Calculated properties

monoclinic SrCa₅P₃At₃ (Cm), P = 6 GPa; PBEsol; lowest optical phonon at the zone centre (negative if imaginary) 60.70 cm⁻¹; mean electronic relative permittivity 7.326; long-wavelength refractive index (mean over directions) 2.707
Zn3S2Se (R3m); r2SCAN; lattice constant a 3.872 Å; lattice constant c 28.57 Å; density 4.556 g/cm³; mean distance to the nearest neighbour 2.351 Å
GaSbTeO6 (P312); MS2; calculated smallest direct gap 1.996 eV
tetragonal Ti₂PtRhCu₂Al₂ (P4̄m2); HSE06; calculated band gap 0.00 eV
tetragonal CsRb₂TaTe₄ (I4̄2m); r2SCAN; electron effective mass 0.81 m_e
monoclinic Ag₂Ga₂S₃Te (C2), -1.5% (010) biaxial strain; HSE06 (remark: without LO-TO splitting); highest zone-center phonon 354 cm-1
rhombohedral CsAg₂RhF₆ (R3̄); LDA (remark: doubtful); hole mass (harmonic mean over directions) 8.096 m_e
rhombohedral BaAs₂Te₄ (R3̄m); r²SCAN+rVV10; electron effective mass 0.13 m_e